Simulation summary

| Compound | Symmetry | System | Method | Remark | Result |
|---|---|---|---|---|---|
| zinc-blende AsGa | F-43m | O_As–Mg_Ga, charge -2, Cs symmetry, atom: the defect's O, with 2 Ga and 1 Mg as neighbours | r2SCAN | - | on-site force constant along the stiffest axis (all other atoms fixed) 15.2 eV/Å²; middle eigenvalue of the on-site force-constant matrix with all other atoms held fixed 11.4 eV/Å²; smallest eigenvalue of the on-site force-constant matrix with all other atoms held fixed 2.66 eV/Å² |
| amorphous Ga-Zn oxide (Ga:Zn = 5:1) | - | O atom (bonded to 3 Ga; to 3 Ga and 1 Zn without the defect; 3.72 Å from the defect) at interstitial H (charge -1; as H on metal; nearest metals Ga at 1.5 Å, Zn at 2.0 Å, Ga at 3.0 Å, Ga at 3.3 Å and Ga at 3.3 Å) | LAK on r2SCAN geometries | such values missed their lab check; a learned potential made the glass; usually not the lowest form at this charge; includes a lasting rearrangement of the glass; the sign means little, as η is near 1 | ¹⁷O quadrupole coupling constant (C_Q) -4.33 MHz |
| the reaction SiBrCl2* → SiBrCl* + Cl* on Si-terminated ZrSi2(021) (axes c < a < b) | - | - | rev-vdW-DF2 | this method missed its lab check; the barrier may be too low, as DFT didn't follow the whole path | reaction barrier measured from the adsorbed reactant 0.22 eV |
| wurtzite GaN | P63mc | Fe_Ga–B_Ga, net spin moment: 4 μB for charge +1, 5 μB for charge 0 | r2SCAN | may be a broken-symmetry spin state; such barriers missed their lab check, and real ones can be far lower | classical barrier to electron trapping by the defect in charge state +1, from configuration-coordinate curves 1.34 eV |
| (110) face of alpha-PdCl2 | - | top Pd atom (originally bonded to 4 Cl) carrying 2 OCH3 (the surface has 2 Cl fewer), in-plane supercell area: 1.55 nm2 | r2SCAN+rVV10 | - | QTAIM charge of the Pd atom 0.81 e; Σq_Bader over the ligands -0.76 e; Pd atom outward displacement 0.01 Å; shortest Pd-surface bond distance, d_min 2.34 Å; number of bonds still linking the Pd atom to the surface 2 |
| interstitial H in amorphous In-Al oxide (In:Al = 2:1) | - | mean over sites | HSE06 | a learned potential made the glass; not checked against measurements | lowest single-hop barrier, charge +1, proton hopping to another O 0.69 eV |
| amorphous Ga-Zn oxide (Ga:Zn = 1:1) | - | O atom (neighbours Ga at 1.85 Å (which has 4 O), Ga at 2.00 Å (6 O), Zn at 2.04 Å (4 O), Zn at 2.18 Å (3 O); 2.87 Å from the defect) at an O vacancy (charge 0; the missing O was bonded to 1 Ga and 2 Zn; nearest metals Zn at 1.4 Å, Ga at 1.7 Å, Zn at 1.9 Å, Ga at 3.1 Å and Ga at 3.4 Å), 1 eV broadening, energy scale calibrated to ZnO's measured peak | LAK with a full core hole on r2SCAN geometries | not checked against measurements; a learned potential made the glass | peak absorption cross section at the oxygen K edge (1st peak out of 2) 1.16 Mb; O K-edge XAS peak cross-section (peak 2 of 2) 0.85 Mb |
| Ruddlesden-Popper Sr4Ti3O10 supercell (2 f.u.) containing 1 K on the Sr sublattice and 1 Ta on the Ti sublattice | - | energetically preferred among sampled configurations, mechanically free, C2 structure | r2SCAN+rVV10 | not checked against measurements | ECN of K 8.8; greatest distance of any K atom from its ideal site 0.09 Å; ⟨Ti–X⟩ bond length 1.946 Å; length of the shortest bond to any titanium atom 1.838 Å; ECN of Ti 5.7; greatest distance of any Ti atom from its ideal site 0.19 Å |